Simulation summary

[r2SCAN meta-GGA] amorphous In-Ga-Zn oxide (In:Ga:Zn = 4:1:1), O atom (neighbours Ga at 1.94 Å (which has 4 O), Ga at 1.98 Å (3 O), In at 2.23 Å (6 O), In at 2.41 Å (5 O); 1.71 Å from the defect) at an O vacancy (charge 0; the missing O was bonded to 1 In and 2 Ga; nearest metals Ga at 1.4 Å, In at 1.9 Å, Ga at 2.0 Å, In at 3.5 Å and In at 3.6 Å) (remark: such values missed their lab check; a learned potential made the glass): C_Q(¹⁷O) = 2.79 MHz, EFG asymmetry parameter η = 0.45
[transition-state theory on rev-vdW-DF2//r2SCAN+rVV10] Ru (0001), bare, reaction Hacac → C5H7O2* + H* (by C-H scission; Hacac = acetylacetone (enol)), 1.01 nm² cell, gas at 10 Pa (remark: this method missed its lab check on sticking probabilities): common logarithm of the rate coefficient for the reverse process (per second) at 250 °C = 5.5, log10 of the reactive sticking coefficient at 250 °C = 0.0
[BEEF-vdW on rescaled rev-vdW-DF2 geometries] atomic H on the Nb(110) surface, 1.6 H atoms/nm², most stable site (remark: the same calculation in rev-vdW-DF2 missed its lab check on pure metals): ΔE_H = E(H*) − E(*) − ½ E(H₂, gas) = -0.79 eV
[HSE06 hybrid DFT] ZnGaInO₄ [No. 10], N incorporated on the O sublattice (N_{O}), Ga and Zn ordered in rows, charge 0, spin 1/2, on the O site with 2 Ga and 2 Zn at a mean 2.03 Å, about Cs symmetry, nucleus: Zn with 4 O at 1.95 to 1.99 Å, 2.5 Å from the atom with the most spin (remark: the isotropic part lacks core polarization): smallest-magnitude principal value of the ⁶⁷Zn hyperfine tensor = -11.5 MHz, middle ⁶⁷Zn A-tensor principal value (ordered by magnitude) = -18.8 MHz, largest-magnitude principal value of the ⁶⁷Zn hyperfine tensor = -19.1 MHz
[r2SCAN+rVV10] (0001) surface of β-Si₃N₄ terminated by Cl (6.0 nm⁻²) and NH (6.0 nm⁻²), etch step (*N)2(*NH)SiCl + HF(g) + NH3(g) → (*N)2(*NH)SiF + HCl(g) + NH3(g) (HF replacing Cl, with NH3 as the proton's relay), 1.50 nm² cell (remark: one edge is a state of the slab's back): highest occupied level of the slab relative to the vacuum level before reaction = -6.42 eV, slab conduction band minimum (CBM) including surface states, relative to vacuum, before reaction = -1.85 eV, slab HOMO energy vs. vacuum after reaction, with any gas-phase product removed = -6.41 eV, lowest unoccupied orbital energy ε_LUMO of the slab relative to E_vac (post-step, any volatile product removed) = -1.82 eV
[GGA-PBEsol] Mo [Im-3m], adsorbed atomic H on the (110) surface, unreconstructed, with the step along [1-11], on the vicinal (5 4 -1) surface with terraces 11.5 Å wide, one H per 8.1 Å of step, with H at the step, bonded to 2 Mo of the step's edge and 1 Mo of the terrace (remark: converged only to about 0.04 eV): work function change relative to the clean surface = 0.01 eV
[r2SCAN-D4/SMD//B3LYP-D4 with no outer waters] aqueous conversion of [CoCl(OH)(H2O)4]⁺ (octahedral, singlet) to [CoCl(OH)(H2O)3]⁺ (trigonal bipyramidal, quintet), balanced by liquid water (remark: not checked against measurements; a closed shell was kept, though an open one is lower; a species may have a lower form): standard Gibbs energy change (ΔG°, 25 °C) = 6.2 kJ/mol
[LAK on r2SCAN geometries] amorphous mixed oxide of indium, gallium and zinc in the atomic proportions 1:1:4, In atom (bonded to 5 O; 3.60 Å from the defect) at an O vacancy holding one H (charge +1; as H on metal; the missing O was bonded to 1 Ga and 3 Zn; nearest metals Ga at 1.7 Å, Zn at 1.9 Å, Zn at 2.5 Å, Zn at 2.6 Å and Zn at 3.2 Å) (remark: such values missed their lab check, which had only other elements; a learned potential made the glass; includes a lasting rearrangement of the glass): ¹¹⁵In nuclear quadrupole coupling constant (C_Q) = 161 MHz
[r2SCAN+rVV10] Gd-doped layered hexagonal Al₀.₆₇Sc₀.₃₃N (2.08% of cation sites, layers held flat), stress-free, one quasi-random Al31Sc16GdN48 cell (remark: not checked against measurements): a-axis length = 3.447 Å, lattice parameter c = 4.300 Å
[transition-state theory on rev-vdW-DF2//r2SCAN+rVV10] a-TiO₂ with a surface OH coverage of 4.1 per nm², reaction [C2H5O]* + Ru(EtCp)2 → EtCp* + [C2H5O]Ru(EtCp) (Ru(EtCp)2 = bis(ethylcyclopentadienyl)ruthenium) at a full inhibitor layer of ethanol (bound by EtOH + OH* → C2H5O* + H2O; 4.1 per nm²), 1.46 nm² cell, gas at 10 Pa (remark: not checked against measurements; no saddle was found; one patch of a glass that a learned potential made; the products lie above the transition state; with estimated vibrations): log₁₀ of the net reaction rate per surface site (s⁻¹) at 150 °C, side reactions ignored = -25.4, log₁₀ of the net reaction rate per surface site (s⁻¹) at 250 °C, side reactions ignored = -19.9, log₁₀ of the net reaction rate per surface site (s⁻¹) at 350 °C, side reactions ignored = -16.1
[BEEF-vdW on rescaled rev-vdW-DF2 geometries] subsurface interstitial C under the W(110) surface, 1.8 C atoms/nm², most stable site 2.15 to 4.3 Å deep (remark: the same calculation in rev-vdW-DF2 missed its lab check on pure metals): absorption energy E_abs (C from gaseous CH₄ minus 2 H₂, negative values exothermic) = 2.99 eV, energy relative to adsorbed C = 2.10 eV
[HSE06 hybrid DFT] O-site N dopant in amorphous InGaZnO (In/Ga/Zn = 3/2/1), at an O site originally bonded to Ga at 1.97 Å, In at 2.12 Å, In at 2.19 Å, In at 2.22 Å (remark: a learned potential made the glass; not checked against measurements, and a related check on crystals missed; one site in one model): O vacancy filling energy relative to ½N₂ (q = 0 empty, q = -1 filled, EF at the CBM, negative if exothermic) = 0.44 eV, O vacancy filling energy relative to ½N₂ (q = +2 empty, q = -1 filled, EF at the CBM, negative if exothermic) = 0.60 eV
[r2SCAN+rVV10] substrate-free HfO₂ film 6 cation layers thick, cut parallel to the (010) plane of the monoclinic P21/c crystal, at -1.5% biaxial strain, bare (remark: the same calculation in HSE06 missed its lab check; the k-mesh can miss a band edge): bulk-referenced ionization potential (average of the two surfaces) = 8.44 eV
[ωB97X-D3(BJ)] gaseous TiCl2(OMe)2⁺, doublet, cation of: dichlorodimethoxotitanium: min Hirshfeld ρ_spin(OMe) over individual ligands = 0.04, highest Hirshfeld spin population on any one OMe ligand = 0.95
[r2SCAN+rVV10] clean GaN (10-10) facet, reaction NH3(g) → NH2* + H* (dissociative adsorption; NH2 goes to the Ga atom and H to the N atom) at two bonded surface atoms (bare Ga and bare N), 1.32 nm² cell (remark: not checked against measurements): E_ads before reaction (negative = bound) = -1.67 eV
[DFT-LDA] monoclinic (P21/c) Hf0.5Zr0.5O2 with La on 6.25% of the cation sites and compensating vacancies on 1.56% of the O sites, clamped to the polar phase's (111) plane at 0% biaxial strain, in its own lowest orientation, one quasi-random Hf15Zr15La2O63 cell (remark: not checked against measurements; the monoclinic phase is strongly distorted): energy difference from the polar Pca2_1 film, E − E_film(Pca2_1) = 63.4 meV per formula unit